Simulation summary

Formula	System	Method	Remark	Result
perovskite polymorph of NaTaO<sub>3</sub>	(110) film at +2% biaxial strain, space group Pna21	r²SCAN+rVV10	not checked against measurements	oxygen character of the valence-band-edge states 0.99; CBM Ta fraction 0.95; CBM O fraction 0.05
perovskite-phase BaZrO<sub>3</sub> with 1 aluminum substituted for zirconium and 1 hydrogen interstitial for every 8 formula units	most stable configuration found, stress-free, Pm symmetry	r²SCAN+rVV10	not checked against measurements; its symmetry isn't settled	oxygen character of the valence-band-edge states 0.99; CBM Zr fraction 0.89; CBM Ba fraction 0.06; CBM O fraction 0.05
perovskite polymorph of KTaO<sub>3</sub>	(110) film at 0% biaxial strain, space group Pm-3m	r²SCAN+rVV10	not checked against measurements	oxygen character of the valence-band-edge states 1; CBM Ta fraction 0.94
Ruddlesden-Popper Sr4Hf3O10	(001) film at +2% biaxial strain, space group P21/c	r²SCAN+rVV10	not checked against measurements; the Ruddlesden-Popper cell can't hold tilts that may lower it	oxygen character of the valence-band-edge states 0.95; CBM Hf fraction 0.82; CBM Sr fraction 0.13; CBM O fraction 0.05
Zn/La co-doped SrZrO<sub>3</sub> perovskite (1 Zn replacing Zr and 2 La replacing Sr per 8 f.u.)	most stable configuration found, fully relaxed cell, P1 symmetry	r²SCAN+rVV10	not checked against measurements	oxygen character of the valence-band-edge states 0.74; zinc character of the valence-band-edge states 0.22; CBM Zr fraction 0.80; CBM La fraction 0.09; CBM O fraction 0.07